DFT results

crystal; symmetry; system; functional; remark; result; observed
tetragonal Sb₂SnSr₂(100); P4/mbm; t_film = 12.3 Å; r2SCAN; -; specific surface energy 0.35 J/m^2; -
AlAsSiS; P3m1; -; r2SCAN+D4+SOC; -; orientationally averaged effective hole mass (harmonic average) 0.506 mₑ; -
Fe3Co5; P4mm; Ru substituting for Co (site 1 of 5), 1 in 20; r2SCAN+rVV10; -; "electronic DOS in a window of about ±0.4 eV centered on the Fermi energy 0.655 states/eV per atom; spin polarization near the Fermi level -57.54 %; net magnetic moment of the simulation cell (spin only) 71.12 μB; maximum site-projected spin moment 3.033 μB"; -
hexagonal Ag₃Ge; P6₃/mmc; -; r2SCAN; doubtful: it includes the strain energy of another functional's geometry; heat of formation 0.14 eV/atom; -
trigonal Br₆GePb₂; P3̄1m; -; rVV10; -; heat of formation -1.07 eV/atom; -
Nb6Mo5Pt; Immm; (001) surface, 13.5 Å film; HSE12; -; work function Φ 4.64 eV; -
tetragonal RhTi₂W(110); P4/mmm; t_film = 6.6 Å; HSE06; -; work function Φ 4.54 eV; -
orthorhombic KLi₂Na₂Rb₃Te₄; Fmm2; -; SCAN; -; electron band mass 0.25 mₑ; -
Ru3NiAl6; Amm2; neutral Al vacancy (site 1 of 6), 30-atom cell; r2SCAN; doubtful: the average over energy may be far from the value at the Fermi level itself, and can even change the other way; electronic DOS in a window of about ±0.4 eV centered on the Fermi energy 0.323 states/eV per atom; -
tetragonal Cu₅ScSn₂; P4/mmm; -; HSE06; -; electronic DOS in a window of about ±0.4 eV centered on the Fermi energy 0.246 states/eV per atom; -
Mg2TiIn3S8; R-3m; neutral Mg vacancy, 28-atom cell, from the pure elements; PBEsol; -; formation energy E_f 2.52 eV; -
tetragonal ordered Ge₀.₅Si₀.₅O₂; P4̄2₁m; neutral vacant oxygen site (next to 2 Ge and 1 Si), relative to the pure elements, supercell of 24 atoms; LDA; doubtful: it includes the strain energy of another functional's geometry; formation energy E_f 5.32 eV; -
monoclinic O₃S; P2₁/c; nickel substituting for sulfur, 1 out of 8; r2SCAN+rVV10; -; "net magnetic moment of the simulation cell (spin only) 2 μB; maximum site-projected spin moment 0.657 μB"; -
trigonal C₃HfZr₂(101̄0); P3̄m1; t_film = 8.5 Å; r2SCAN; -; specific surface energy 3.95 J/m^2; -
Ca2Cr3O8; C2/m; (110) surface, 15.3 Å film; PBEsol; -; magnetic moment 0.46 μ_B/atom; -
rhombohedral Ge₄MoRu₃; R3; -; r2SCAN; -; electronic DOS in a window of about ±0.4 eV centered on the Fermi energy 0.602 states/eV per atom; -
hexagonal Ca₆PdSb₂; P6̄2m; tin substituting for antimony, with 25% tin; LDA; -; electronic DOS in a window of about ±0.4 eV centered on the Fermi energy 0.660 states/eV per atom; -
K2MnH6; Fm-3m; -; LDA; doubtful; orientationally averaged effective hole mass (harmonic average) 2.925 mₑ; -
rhombohedral FeHf₂Mn₃; R3̄m; neutral manganese-on-iron antisite defect, calculated in a cell of 24 atoms; r2SCAN; doubtful; "spin polarization near the Fermi level 16.56 %; net magnetic moment of the simulation cell (spin only) 20.79 μB; maximum site-projected spin moment 2.697 μB"; -
hexagonal Nb(101̄0); P6₃/mmc; t_film = 9.4 Å; PBEsol; -; specific surface energy 2.32 J/m^2; Nb (Im-3m): mean surface energy 2.1 J/m² (high temperature, near melting point)
cubic Al₂RhRu(110); Fm3̄m; t_film = 8.4 Å; HSE06; doubtful: it includes the strain energy of another functional's geometry; specific surface energy 2.51 J/m^2; -
In2PAs; P4/mmm; (110) surface, 13.9 Å film; PBEsol+D3(BJ); doubtful: it includes the strain energy of another functional's geometry; specific surface energy 0.81 J/m^2; -
tetragonal AuS₂Tl; P4/mbm; silicon substituting for thallium, 1 out of 8; r2SCAN; -; substitutional energy 3.37 eV; -
Ti2W; I4/mmm; (110) surface, 6.8 Å film; PBEsol; -; specific surface energy 2.33 J/m^2; -
orthorhombic CrErO₃; Pnma; -; SCAN+rVV10; -; maximum site-projected spin moment 3.061 μB; ordered moment 5.2 μB (for Er, 4.2 K)
trigonal Ac₂ClNO; P3m1; iodine substituting for chlorine, 1 out of 9; PET-MAD-S 1.6 (machine-learned potential); -; substitutional energy 1.70 eV; -
Al5PAs2Sb2; R3m; neutral Cu interstitial, 40-atom cell, from the pure elements; r2SCAN+D3(BJ); -; formation energy E_f 1.67 eV; -
orthorhombic AlCo₂Cu₅; Pmm2; -; EAM (force field); -; "VRH shear modulus G 37.32 GPa; Young's modulus (Voigt–Reuss–Hill average) 99.42 GPa; Hill-averaged Poisson ratio 0.332; v_L (polycrystal) 4.348 km/s; speed of sound (shear waves, polycrystal) 2.181 km/s; θ_D from elastic constants 316.0 K"; -
Mg2Al2Se3Te2; P-3m1; -; r2SCAN+D4; -; heat of formation -1.05 eV/atom; -
tetragonal CdHgMg₂Te₄; I4̄; antimony substituting for tellurium, 1 out of 16; LDA; doubtful: it includes the strain energy of another functional's geometry; substitutional energy 1.72 eV; -
MgPtAgGa; F-43m; (110) surface, 8.9 Å film; HSE06; -; calculated energy gap 0.00 eV; -
tetragonal PTa(100); I4₁md; t_film = 8.3 Å; r2SCAN; -; specific surface energy 2.97 J/m^2; -